Calculated properties

## Rh (Fm-3m, no. 225), freestanding [110]-oriented nanowire, 0.81 nm in diameter,, periodic cell containing 10 atoms
RPBE on rescaled r2SCAN geometries results
remark: functionals differ widely on its moments
maximum atomic magnetic moment: 0.87 Bohr magnetons
algebraically smallest magnetic moment on any atom (largest moment defined as positive): 0.54 Bohr magnetons
net magnetic moment per 10-atom cell (sum of atomic moments): 6.70 Bohr magnetons

## aqueous conversion of [Ru(C3H6NO2)(H2O)4]²⁺ (octahedral, doublet, ligand bound by 1 amine N and 1 carboxyl O) to [Ru(C3H7NO2)(OH)(H2O)4]²⁺ (octahedral, doublet, ligand bound by 1 carboxyl O, protonated at amine N), balanced by liquid water; ligand, in any protonation state: β-alaninate
r2SCAN-D4/SMD//B3LYP-D4 with no outer waters results
remark: not checked against measurements
standard Gibbs free energy change at 25 °C: 5.7 kJ mol⁻¹

## Cu(111) (clean surface), I atom (bonded to 3 Cu of the surface) of adsorbed atomic I, adsorbed at an areal density of 1.14/nm²
RPBE ΔSCF on r2SCAN+rVV10 geometries results
remark: its lab check passed, but had no case like this
BE(I 3d5/2) relative to the Fermi edge with single-line experimental calibration: 619.48 eV

## an O vacancy with added N near the interface of amorphous Al2O3 on amorphous InGaZnO4, 1.5 Å into the amorphous InGaZnO4 from interface 1
HSE results
remark: one site in one model; a nearby site is lower; a lower state of another sort isn't counted; a lower structure may be missing; includes a wider rearrangement of the stack; not checked against measurements
energy released on binding a free N atom, with the Fermi level at the conduction-band minimum of amorphous InGaZnO4: 4.71 eV

## a Si dangling bond (backed by two Ge and one Si) near the interface of HfO2/SiO2 on Si0.75Ge0.25(001) strained to Si, 0.6 Å into the Si0.75Ge0.25 from interface 4, the lower (001) face of Si0.75Ge0.25 against SiO2, total charge 0, reaction: Si• + H2 → Si-H + H
RPBE results
remark: one path at one site in one model; the released atom ends up bonded, not free; an end point may not be fully relaxed; the same calculation in HSE06 missed its lab check
forward energy barrier: 1.08 eV

## (111)-oriented TiN with O on every N site of the next growth layer and H attached to one of every three such O atoms, C atom (in C8H27MoN4; bonded to 3 H and N; one of 8 alike) of reacted Mo(NMe2)4 (turned into C8H27MoN4 (with H3 from the slab, on O)), adsorbed at an areal density of 1.08/nm²
r2SCAN ΔSCF on r2SCAN+rVV10 geometries results
remark: its lab check passed, but had no case like this; an idealized termination; other products may be lower; the hole is probably overscreened in this small cell
BE(C 1s) relative to the Fermi edge with single-line experimental calibration: 286.34 eV

## the Σ53 (6-41)[11-2] symmetric tilt grain boundary in fcc Ir
r2SCAN + Landauer transport results
remark: this method missed its lab check; may not be converged
resistance-area product: 0.546 fΩ m²
electron reflection coefficient R (mean): 52.6 %
area-normalized Landauer conductance: 0.9629 ×10¹⁵ S/m²

## one silver atom incorporated on the titanium sublattice of C54-type TiSi2 at 1.8 Å below the silicon-terminated (111) face, a < b < c setting, Ag relaxes off-site
r2SCAN+rVV10 on rescaled rev-vdW-DF2 geometries results
remark: the same calculation in rev-vdW-DF2 missed its lab check on pure metals; the clean surface is partly reconstructed
substitution energy of Ag for Ti relative to bulk Ag and bulk Ti: 2.57 eV
ΔE_seg (this site minus the equivalent site at 4.7 Å depth): -1.17 eV

## Y in place of Zr paired with a vacancy of O at the 180° domain wall on (100) in polar orthorhombic (Pca21) ZrO2, with the tetragonal pattern reversed and the polar layers in register, charge +1, defect at (0, 0, 0) and (-0.25, -0.25, 0.25) of the non-polar parent's cell, 3-fold O site, one defect per 51 Å² of wall
LDA on r2SCAN+rVV10 geometries results
remark: not checked against measurements; the wall slides freely from some places; the wall is held partway through a step, so it depends on the defects' spacing; uncorrected for its images' field, which can attract the wall
trapping energy of the defect at the domain wall, positive if attractive: 0.958 eV

## intermediate of the gas-phase reaction Zr(N(CH3)2)4 + cyclo[NHSiH2NHSiH2] → Zr(NHSiH2NHSiH2N(CH3)2)(N(CH3)2)3, singlet, with both the old and the new bonds; second reactant: a molecular model of a silazane ring of two Si; surface modeled: silicon nitride
PW6B95-D3(BJ)//ωB97X-D3(BJ) results
remark: not checked against measurements; a structure keeps a stray imaginary mode
enthalpy relative to the separated reactants at 298 K: -86.2 kJ mol⁻¹

## diamond-cubic Ge (Fd-3m, no. 227), C at an interstitial site
DD-RSH-CAM results
remark: an unsure finite-size correction; a lower state may be missing; a charge may not be stable; this method missed its lab check on levels
no-phonon line energy for hole trapping by the defect in charge state -1: 0.41 eV
d_FC (hole capture, initial charge state -1): 0.44 eV
mean phonon energy E_ph for capture of a hole by the -1 charge state: 15 meV
lower limit on the Huang–Rhys factor for hole capture by a center of charge -1: 29.7
classical NMP hole-capture barrier (initial charge state -1): 0.00 eV

## polar orthorhombic Hf0.5Zr0.5O2 (space group 29) with cation-site Fe at 12.5% and compensating O vacancies on 3.12% of the O sublattice, zero stress, single Hf14Zr14Fe4O62 SQS, single domain, axis 1 ∥ long axis, axis 3 ∥ P (fluorite reference)
r2SCAN+rVV10 results
remark: not checked against measurements
e33 piezoelectric coefficient: -1.37 C/m²
e31 piezoelectric coefficient: -1.67 C/m²
e32 piezoelectric coefficient: -1.53 C/m²
e15 piezoelectric coefficient: -0.18 C/m²
e24 piezoelectric coefficient: 0.45 C/m²